| formula | space group | case | functional | remark | result |
|---|---|---|---|---|---|
| Zn2GeCl3F3 | Pna21 | - | HSE | - | calculated band gap 5.4 eV |
| orthorhombic Nb5Ta2Hf | Cmmm | - | r²SCAN | - | K0 167 GPa |
| triclinic Al3Ga3Os5Ru4Si9 | P-1 | - | GGA-PBEsol | - | formation energy ΔEcp relative to the most competing phases 6 meV atom⁻¹ |
| tetragonal Ga2HgSiAs4 | I-42m | temperature: 300, grain: 50 | HSE | - | maximum directional lattice thermal conductivity κ_lat at T = 300 K (BTE with HSE06 force constants) 8.75 W m-1 K-1; κL,avg (300 K, isotopically pure, BTE, HSE06) 8.43 W m-1 K-1; fraction of the scattering of heat-carrying phonons arising from four-phonon (4ph) processes in an HSE06 Boltzmann transport calculation at 300 K 14.9 %; phonon mean free path at 50% cumulative lattice thermal conductivity at 300 K (BTE, HSE06) 130.8 nm; κL along a at 300 K (HSE06, BTE) 8.75 W m-1 K-1; BTE-calculated LTC along the b axis at 300 K using HSE06 8.75 W m-1 K-1 |
| VMoN2 | P-6m2 | - | r²SCAN | - | lowest principal value of ρe-ph at 300 K from the r2SCAN functional 12.22 uOhm cm; resistivity ratio of the least conductive to the most conductive direction at the r2SCAN level 1.39; phonon contribution to the electrical resistivity at 77 K (Ziman formula) 0.60 uOhm cm; r2SCAN relative temperature coefficient of the electron-phonon resistivity, d(ln ρ)/dT, at 300 K 0.489 % per K; Drude momentum relaxation time at T = 300 K calculated with r²SCAN 12.0 fs; plasma energy ħω_p (r2SCAN) 5.20 eV |
| W2TeSeS2 | Amm2 | - | DD-r²SCANH with spin-orbit coupling | - | bandgap difference (lowest direct − fundamental, DD-r2SCANH) 0.38 eV |
| Ag3Mg2In3S8 | R-3m | (11-26) surface | r²SCAN | perhaps lowered by a distortion | E_surf 0.5 J/m^2 |
| cubic Cu3TaPo4 | P-43m | temperature: 300 | r²SCAN | - | largest eigenvalue of κ_lat (r2SCAN, phonon BTE, T = 300 K) 3.06 W m-1 K-1; isotopically pure average lattice thermal conductivity at 300 K (r2SCAN, BTE) 3.07 W m-1 K-1; Γ_4ph/Γ_total of heat-carrying phonons at 300 K (r2SCAN, BTE) 11.0 %; Λ50 at 300 K (phonon BTE, r2SCAN) 64.4 nm; phononic thermal conductivity κph parallel to the crystallographic a axis at 300 K from the BTE at the r2SCAN level 3.06 W m-1 K-1; r2SCAN lattice thermal conductivity κL in the b direction at 300 K from the phonon Boltzmann equation 3.06 W m-1 K-1 |